Task: estimate the PET-OMat-S (machine-learned potential) result for PtPdSi2 [Pm].
Answer: lowest optical phonon frequency at Γ (imaginary shown as negative) 37.84 cm-1

Q: What does PET-MAD-S 1.6 (machine-learned potential) give for K2CuBiBr6 [Fm-3m] (at 1 GPa)?
A: The lowest optical phonon frequency at Γ (imaginary shown as negative) is -43.76 cm-1.

Task: estimate the PET-MAD-S 1.6 (machine-learned potential) result for VZn2Al [P4/mmm] ((100) biaxial strain, ε_∥ = -3%, ε_⊥ = 0).
Answer: lowest optical phonon frequency at Γ (imaginary shown as negative) 186.9 cm-1

Q: What does DFT-r2SCAN give for Li2NaPb [Fm-3m]?
A: The lowest optical phonon frequency at Γ (imaginary shown as negative) is 132.4 cm-1.

Q: What does r²SCAN+rVV10 give for Ca2BiTaO6 [P4/mmm]?
A: The lowest optical phonon frequency at Γ (imaginary shown as negative) is -260.3 cm-1.

Task: estimate the DFT-PBE result for a 2D form of MoSe2 (uniaxial strain of +1% parallel to the shortest primitive vector, no Poisson relaxation).
Answer: lowest optical phonon frequency at Γ (imaginary shown as negative) 161.2 cm-1

Q: What does PET-MAD-S 1.6+D3(BJ) (machine-learned potential) give for NaAuSe [P4/nmm]?
A: The lowest optical phonon frequency at Γ (imaginary shown as negative) is -64.02 cm-1.

Q: What does PET-OMat-S (machine-learned potential) give for MnFeF4 [Cmmm]?
A: The lowest optical phonon frequency at Γ (imaginary shown as negative) is 37.59 cm-1.

Q: What does PET-OMat-S (machine-learned potential) give for RhCo2Ni [P4/mmm]?
A: The lowest optical phonon frequency at Γ (imaginary shown as negative) is 131.8 cm-1.

Q: What does PET-OMAD-S+D3(BJ) (machine-learned potential) give for cubic SrTiO3 [Pm-3m]?
A: The lowest optical phonon frequency at Γ (imaginary shown as negative) is 72.62 cm-1.

Q: What does rigid-ion Morse (force field) give for Ba2SrZr3O9 [Amm2] (remark: doubtful)?
A: The lowest optical phonon frequency at Γ (imaginary shown as negative) is 72.14 cm-1.

Q: What does PET-OMat-S (machine-learned potential) give for Li2Cr3SeO8 [R-3m]?
A: The lowest optical phonon frequency at Γ (imaginary shown as negative) is 167.3 cm-1.

Task: estimate the PET-OMat-S (machine-learned potential) result for NiCuSn2 [P-6m2].
Answer: lowest optical phonon frequency at Γ (imaginary shown as negative) 70.55 cm-1

Q: What does DFT-PBEsol give for Sn2HfTiO6 [I4mm] (on the lattice of Ge2HfTiO6)?
A: The lowest optical phonon frequency at Γ (imaginary shown as negative) is -76.19 cm-1.

Task: estimate the PBE+D3(BJ) result for HgZnSe2 [P3m1].
Answer: lowest optical phonon frequency at Γ (imaginary shown as negative) 24.66 cm-1

Task: estimate the DFT-PBE result for B1 MgO ((111) plane strained biaxially by +4.5%).
Answer: lowest optical phonon frequency at Γ (imaginary shown as negative) 295.4 cm-1, mean high-frequency relative permittivity 3.360, orientationally averaged refractive index in the long-wavelength limit 1.833 and signed birefringence (n_ε − n_ω) -0.024
Experimentally, unstrained MgO (Fm-3m) has an electronic permittivity of 2.95 (table mostly at 300 K) and a refractive index of 1.74 (mean index).

Task: estimate the rev-vdW-DF2 result for PtS2 [P-3m1].
Answer: lowest optical phonon frequency at Γ (imaginary shown as negative) 291.1 cm-1

Task: estimate the GFN1-xTB (tight binding) result for CaF2-type NiSi2 (under 8 GPa pressure).
Answer: lowest optical phonon frequency at Γ (imaginary shown as negative) 213.8 cm-1

Task: estimate the SevenNet-l3i5+D3(BJ) (machine-learned potential) result for Ge3As4 [I-43d] (-1.6% biaxial strain in the (001) plane).
Answer: lowest optical phonon frequency at Γ (imaginary shown as negative) 18.93 cm-1

Q: What does DFT-PBE give for SnSiO4 [Cmmm] ((001) plane strained biaxially by +2.4%)?
A: The lowest optical phonon frequency at Γ (imaginary shown as negative) is 151.9 cm-1.

Task: estimate the DFT-PBEsol result for 3C-SiC [F-43m] ((001) biaxial strain, ε_∥ = +1.5%, ε_⊥ = 0).
Answer: lowest optical phonon frequency at Γ (imaginary shown as negative) 759.0 cm-1

Task: estimate the DFT-r2SCAN result for SnSiGe2 [I-42d].
Answer: lowest optical phonon frequency at Γ (imaginary shown as negative) 71.91 cm-1

Q: What does DFT-PBEsol give for ZrCo2 [Fd-3m]?
A: The lowest optical phonon frequency at Γ (imaginary shown as negative) is 105.4 cm-1.

Task: estimate the Stillinger-Weber (force field) result for CdZnSe2 [P3m1] ((0001) plane strained biaxially by +0.5%).
Answer: lowest optical phonon frequency at Γ (imaginary shown as negative) 73.23 cm-1